Simulation summary

## BeBaGe2S6 (space group C2, No. 5)
r2SCANh results
computed band gap: 2.96 eV